DFT results

ωB97M-V/SMD//B3LYP-D4 gives HF2⁻ attack on an YCl2(H2O)-OY(OH)2(H2O) cluster representing Y2O3 with Y–O bond rupture in aqueous medium (explicit solvation by 3 further H2O, 1 mol dm⁻³ etchant, mechanism in which the metal first coordinates the new ligand) (remark: this method missed its lab check; the metal has fewer neighbors than in many solids, so may react far more easily than its film; the metal may hold too few waters; ωB97M-V's barriers on metals are below measured ones; forms with a further bridge, which can be much lower, were left out) a Gibbs free energy barrier at 25 °C (largest rise from the reactants or any preceding minimum) of 52.2 kJ/mol and a log10 of the pseudo-first-order Eyring rate constant per bond in s⁻¹ at 25 °C and 1 mol/L etchant of 3.6.
r²SCAN-D4/SMD//B3LYP-D4 predicts that the aqueous etch step in which HF and H3O⁺ together break the Si-O bond of the Ti-silicate cluster Si(OH)3-OTi(OH)3 (associative route in 1 M pre-associated etchant with 3 extra explicit solvent waters, an alternative to the lowest-lying route located) (remark: this method missed its lab check; the metal has fewer neighbors than in many solids, so may react far more easily than its film; the metal may hold too few waters; forms with a further bridge, which can be much lower, were left out) has a Gibbs free energy barrier at 25 °C (largest rise from the reactants or any preceding minimum) of 37.5 kJ/mol.
PBE0-D3(BJ)/SMD//B3LYP-D4 gives strained SiO2 etching by HF2⁻(aq) (ring cluster Si(OH)2O(SiH2O), Si-O bond broken at Si(OH)2-O) (with 3 extra explicit water molecules and 1 M etchant, via an associative route) (remark: this method missed its lab check) a Gibbs free energy barrier at 25 °C (largest rise from the reactants or any preceding minimum) of 21.7 kJ/mol and a log10 of the pseudo-first-order Eyring rate constant per bond in s⁻¹ at 25 °C and 1 mol/L etchant of 9.0.
PBE0-D3(BJ)/SMD//B3LYP-D4 gives acidic Sc–O hydrolysis (cluster: Sc(OH)2(H2O)-OSc(OH)2(H2O), model for: Sc2O3, etchant: aq. H3O⁺) (3 more waters included explicitly, 1 mol dm⁻³ etchant, proceeds by hydrolysis) (remark: this method missed its lab check; the metal has fewer neighbors than in many solids, so may react far more easily than its film; the metal may hold too few waters; ωB97M-V's barriers on metals are below measured ones; forms with a further bridge, which can be much lower, were left out) a Gibbs free energy barrier at 25 °C (largest rise from the reactants or any preceding minimum) of 52.4 kJ/mol and a log10 of the pseudo-first-order Eyring rate constant per bond in s⁻¹ at 25 °C and 1 mol/L etchant of 3.6.
ωB97M-V/SMD//B3LYP-D4 gives the aqueous MoO2(OH)-OMoO2OH + H3PO4 reaction (Mo–O cleavage, MoO3 cluster model) (explicit solvation by 3 further H2O, 1 mol dm⁻³ etchant, mechanism in which the metal first coordinates the new ligand) (remark: this method missed its lab check; the metal has fewer neighbors than in many solids, so may react far more easily than its film; the metal may hold too few waters; ωB97M-V's barriers on metals are below measured ones; forms with a further bridge, which can be much lower, were left out) a Gibbs free energy barrier at 25 °C (largest rise from the reactants or any preceding minimum) of 29.2 kJ/mol and a log10 of the pseudo-first-order Eyring rate constant per bond in s⁻¹ at 25 °C and 1 mol/L etchant of 7.7.
ωB97M-V/C-PCM//B3LYP-D4 gives H3PO4-mediated Si–N bond cleavage in the Si(NHSiH3)2(OH)-NHSiH3 cluster model of SiN_x in water (3 additional explicit H₂O, etchant at 1 mol L⁻¹, alternative pathway (associative) rather than the lowest found) (remark: this method missed its lab check; ωB97M-V's Si-N barriers are far below those from measured etch rates) a Gibbs free energy barrier at 25 °C (largest rise from the reactants or any preceding minimum) of 54.0 kJ/mol.
LC-ωPBE-D3(BJ)/SMD//B3LYP-D4 gives the aqueous cleavage of the Si-C bond of Si(OH)3-CH2CH2SiH3 (a cluster model of SiC or SiCO) by HF (3 further explicit waters, etchant at 1 mol/L, a second alternative to the lowest path found, dissociative path) (remark: this method missed its lab check) a Gibbs free energy barrier at 25 °C (largest rise from the reactants or any preceding minimum) of 179.5 kJ/mol.
ωB97M-V/SMD//B3LYP-D4 predicts that the aqueous cleavage of the Si-H bond of Si(OSiH3)3-H (a cluster model of silicon's native oxide) by HCl (3 further explicit waters, etchant at 1 mol/L, its parts already together, direct path with no adduct) (remark: this method missed its lab check) has a Gibbs free energy barrier at 25 °C (largest rise from the reactants or any preceding minimum) of 132.7 kJ/mol and a log10 of the per-bond transition state theory rate in s⁻¹ at 25 °C with 1 M preformed etchant complex of -10.5.
r²SCAN-D4/SMD//B3LYP-D4 predicts that the aqueous cleavage of the Si-N bond of SiH2(NH2)-NHSiH3 (a cluster model of hydrogen-rich nitride or polysilazane) by F⁻ (3 additional explicit H₂O, etchant at 1 mol L⁻¹, alternative pathway (associative) rather than the lowest found) (remark: this method missed its lab check; rough, as a constrained structure stands in for a saddle; ωB97M-V's Si-N barriers are far below those from measured etch rates) has a Gibbs free energy barrier at 25 °C (largest rise from the reactants or any preceding minimum) of 62.4 kJ/mol.
ωB97M-V/C-PCM//B3LYP-D4 predicts that the aqueous InF2(H2O)-OIn(OH)2(H2O) + HCl reaction (In–O cleavage, In2O3 cluster model) (1 M pre-complexed etchant, +3 explicit H2O, new metal-ligand bond forms first) (remark: this method missed its lab check; the metal has fewer neighbors than in many solids, so may react far more easily than its film; the metal may hold too few waters; ωB97M-V's barriers on metals are below measured ones; forms with a further bridge, which can be much lower, were left out) has a Gibbs free energy barrier at 25 °C (largest rise from the reactants or any preceding minimum) of 66.6 kJ/mol and a log10 of the per-bond transition state theory rate in s⁻¹ at 25 °C with 1 M preformed etchant complex of 1.1.
DLPNO-CCSD(T)/CBS//B3LYP-D4 plus ωB97M-V/SMD solvation gives the oxidation of the Si-Si bond in the silicon cluster model Si(SiH3)F2-SiH3 by Cl2 in aqueous solution (+3 explicit H2O, 1 M etchant, 1-step oxidation, alternative to the lowest route found) (remark: this method missed its lab check) a Gibbs free energy barrier at 25 °C (largest rise from the reactants or any preceding minimum) of 81.6 kJ/mol.
DLPNO-CCSD(T)/CBS//B3LYP-D4 plus ωB97M-V/SMD solvation predicts that the hydrolysis of the Si–H bond of the silicon cluster model Si(SiH3)3-H in water (+3 explicit H2O, pure H2O, direct, no adduct, not the lowest path found) (remark: this method missed its lab check) has a Gibbs free energy barrier at 25 °C (largest rise from the reactants or any preceding minimum) of 166.7 kJ/mol.
r²SCAN-D4/SMD//B3LYP-D4 gives the H3PO4-assisted Si(NHSiH3)(OH)2-NHSiH3 + H2O reaction (aqueous Si–N cleavage, silicon nitride cluster model) (with 3 extra explicit water molecules and 1 M etchant, via an associative route) (remark: this method missed its lab check; ωB97M-V's Si-N barriers are far below those from measured etch rates) a free energy of activation ΔG_act (25 °C, max. rise from reactants or any prior minimum, even off-path) of 49.8 kJ/mol and a log10 of the pseudo-first-order Eyring rate constant per bond in s⁻¹ at 25 °C and 1 mol/L etchant of 4.1.
ωB97M-V/SMD//B3LYP-D4 predicts that the aqueous cleavage of the Si-N bond of Si(NHSiH3)2F-NHSiH3 (a cluster model of silicon nitride) by H2SO4 (3 further explicit waters, etchant at 1 mol/L, its parts already together, a second alternative to the lowest path found, associative path) (remark: this method missed its lab check; rough, as a constrained structure stands in for a saddle; ωB97M-V's Si-N barriers are far below those from measured etch rates) has a Gibbs free energy barrier at 25 °C (largest rise from the reactants or any preceding minimum) of 41.6 kJ/mol.
ωB97M-V/C-PCM//B3LYP-D4 gives the rupture of the B–O bond of BF2-OSi(OH)3 (a molecular model of borosilicate glass) by the HF2⁻ anion in water (with 3 extra explicit water molecules and 1 M etchant, via an associative route) (remark: this method missed its lab check; rough, as its top isn't a saddle; a lower path may exist) a Gibbs free energy barrier at 25 °C (largest rise from the reactants or any preceding minimum) of 112.7 kJ/mol and a log10 of the pseudo-first-order Eyring rate constant per bond in s⁻¹ at 25 °C and 1 mol/L etchant of -6.9.
r²SCAN-D4/SMD//B3LYP-D4 predicts that the Ge–Si oxidation reaction between HO2⁻ and the GeH(GeH3)(SiH3)–SiH3 molecular cluster model of SiGe in aqueous solution (microsolvated by 3 additional H2O, c(etchant) = 1 mol/L, oxidation in multiple steps) (remark: this method missed its lab check; ωB97M-V's barriers for Ge and SiGe are far above those from measured etch rates) has a Gibbs free energy barrier at 25 °C (largest rise from the reactants or any preceding minimum) of 34.1 kJ/mol and a log10 of the pseudo-first-order Eyring rate constant per bond in s⁻¹ at 25 °C and 1 mol/L etchant of 6.8.